amorphous SiO<sub>2</sub> with 4.1 OH per 100 Å² of surface, pyrrole adsorbed, 1.45 nm² periodic slab model by transition-state theory on r2SCAN+rVV10 (remark: not checked against measurements; one patch of a glass that a learned potential made; the reference surface relaxed to a lower form; the slab has a lower form) -> Arrhenius activation energy for molecular desorption (250 °C) 0.79 eV, log10(A<sub>des</sub> / s⁻¹) for molecular desorption at 250 °C 16.2, log10 k<sub>des</sub> (k<sub>des</sub> in s⁻¹) for desorption of the intact molecule at 150 °C 6.8, log10 k<sub>des</sub> (k<sub>des</sub> in s⁻¹) for desorption of the intact molecule at 250 °C 8.6, log10 k<sub>des</sub> (k<sub>des</sub> in s⁻¹) for desorption of the intact molecule at 350 °C 9.8, log10 k<sub>des</sub> (k<sub>des</sub> in s⁻¹) for desorption of the intact molecule at 450 °C 10.7